Within rev-vdW-DF2, the band of the bend of OH bonded to two Hf (the higher in wavenumber of 2 such; 3 modes per cell) on HfO₂(-111) (monoclinic, hydroxylated, terminal OH 2.3/nm², bridging OH 2.3/nm²) (1.3 nm² per periodic cell) (remark: not checked against measurements) is found to have an infrared intensity (per cell, field normal to the surface) of 0.7 km/mol.

Within GGA-PBEsol, the band of the bend of SiH bonded to B and two Si (mixed with the rock of BH2 bonded to two Si; the higher in wavenumber of 2 such; one mode per cell) at the reacting site after the step BH3(g) + H* → BH2* + H2(g) (at a surface Si atom) on Si(001)-(2×1):H surface (2.4 nm² per periodic cell) (remark: not checked against measurements; the product may have lower forms) is found to have an infrared intensity (per cell, field normal to the surface) of 0.1 km/mol.

The band of the rock of NH2 bonded to Si (the highest in wavenumber of 3 such; one mode per cell) at the reacting site after the step N-H* + Hf(NEtMe)4 → N-Hf(NEtMe)3* + HNEtMe on β-Si₃N₄(0001) with 6.0 NH₂/nm² and 6.0 NH/nm² (1.5 nm² per periodic cell) was studied in GGA-PBEsol (remark: not checked against measurements; the product may have lower forms), where its infrared intensity (per cell, field normal to the surface) equals 1.1 km/mol.

The band of the Si-O stretch of OH bonded to Si (mixed with the motion of the slab's own bonds; the lower in wavenumber of 2 such; 2 modes per cell) at the reacting site after the step O-H* + O-HfCl3* → (O)2HfCl2* + HCl (earlier: HfCl4 binds at O-H and loses Cl as HCl) on amorphous SiO2 with 4.1 OH per nm² (1.5 nm² cell) was studied in r2SCAN+rVV10 (remark: not checked against measurements; one small patch, and a learned potential made the glass; the product may have lower forms), where its infrared intensity (per cell, field normal to the surface) equals 20 km/mol.

The band of the C-H stretch of CH3 bonded to O (one mode per cell) at the reacting site after the step O-H* + Hf(OMe)4 → O-Hf(OMe)3* + MeOH on hydroxylated α-Al2O3(0001), with 15.3 bridging OH per nm² (1.4 nm² cell) was studied in r2SCAN+rVV10 (remark: not checked against measurements; the product may have lower forms), where its infrared intensity (per cell, field normal to the surface) equals 6.6 km/mol.

Within r2SCAN+rVV10, the band of the symmetric N-C stretch of CH3 bonded to N (mixed with the rock of CH3 bonded to N; 3 modes per cell) at the reacting site after the step Ge-H* + Hf(NMe2)4 → Ge-Hf(NMe2)3* + HNMe2 on H-terminated Ge(100)-(2×1) (one H per dimer atom) (1.3 nm² per periodic cell) (remark: not checked against measurements; this method's intensities are noisy on Si and Ge, and weak ones by twofold or more; the product may have lower forms) is found to have an infrared intensity (per cell, field normal to the surface) of 13 km/mol.

The band of the bend of SiH bonded to two Ge and Si (2 modes per cell) at the reacting site after the step Si2H6(g) → Si2H5* + H* (at the two atoms of one dimer (bare Si and bare Si)) on clean Si0.25Ge0.75(001)-2×1 (2.5 nm² per periodic cell) was studied in GGA-PBEsol (remark: not checked against measurements; the product may have lower forms), where its infrared intensity (per cell, field normal to the surface) equals 0.1 km/mol.

The band of the Ge-F stretch of F bonded to Ge (6 modes per cell) on fluorinated rutile GeO2(110), with 5.6 terminal F and 5.6 bridging F per nm² (1.1 nm² per periodic cell) was studied in r2SCAN+rVV10 (remark: not checked against measurements), where its infrared intensity (per cell, field normal to the surface) equals 200 km/mol.

Within GGA-PBEsol, the band of the in-plane vibration of H bonded to three Co (the lower in wavenumber of 2 such; one mode per cell) at the reacting site after the step EtSH → SEt* + H* (EtSH dissociates at a bond to H) on pristine Co(0001) slab (0.8 nm² per periodic cell) (remark: not checked against measurements; the product may have lower forms) is found to have an infrared intensity (per cell, field normal to the surface) of 0.2 km/mol.

The band of the rock of CH3 bonded to Si (mixed with the antisymmetric Si-C stretch of CH3 bonded to Si; the 3rd highest in wavenumber of 3 such; 2 modes per cell) at the reacting site after the step O-H* + SiMe3(NMe2) → O-SiMe3* + HNMe2 on hydroxylated MgO(111), with 13.1 bridging OH per nm² (0.9 nm² per periodic cell) was studied in rev-vdW-DF2 (remark: not checked against measurements; the product may have lower forms), where its infrared intensity (per cell, field normal to the surface) equals 0.0 km/mol.

The band of the bend of OH bonded to Ga (6 modes per cell) on (110) surface of GaAs with one OH group bonded to each outermost gallium and one hydrogen atom to each outermost arsenic (1.4 nm² per periodic cell) was studied in rev-vdW-DF2 (remark: not checked against measurements), where its infrared intensity (per cell, field normal to the surface) equals 91 km/mol.

Within GGA-PBEsol, the band of the bend of CH bonded to C and Si (the higher in wavenumber of 2 such; one mode per cell) at the reacting site after the step C2H2(g) → C2H2* (at the two atoms of one dimer (bare Si and bare Si)) on otherwise H-covered 3C-SiC(001)-2×1 (1.5 nm² cell) (remark: not checked against measurements; the product may have lower forms) is found to have an infrared intensity (per cell, field normal to the surface) of 0.0 km/mol.

The band of the symmetric C-H stretch of CH3 bonded to Si (3 modes per cell) at the reacting site after the step O-H* + SiMe3(NMe2) → O-SiMe3* + HNMe2 on hydroxyl-covered monoclinic ZrO₂(-111) with 4.5 bridged OH groups per nm² (1.3 nm² per periodic cell) was studied in r2SCAN+rVV10 (remark: not checked against measurements; the product may have lower forms), where its infrared intensity (per cell, field normal to the surface) equals 1.5 km/mol.

The band of the bend of OH bonded to Ga (one mode per cell) at the reacting site after the step H2O(g) → OH* + H* (at two bonded surface atoms (bare Ga and bare N)) on clean GaN(10-10) (1.3 nm² per periodic cell) was studied in r2SCAN+rVV10 (remark: not checked against measurements; the product may have lower forms), where its infrared intensity (per cell, field normal to the surface) equals 56 km/mol.

The band of the bend of CH bonded to two C and Ru (mixed with the bend of NH bonded to C and Ru; C-C stretch of CH bonded to two C and Ru; the 4th highest in wavenumber of 7 such; 3 modes per cell) at the reacting site after the step aniline → NHPh* + H* (aniline dissociates at a bond to H) on pristine Ru(0001) slab (1.0 nm² per periodic cell) was studied in r2SCAN+rVV10 (remark: not checked against measurements; the product may have lower forms), where its infrared intensity (per cell, field normal to the surface) equals 1.6 km/mol.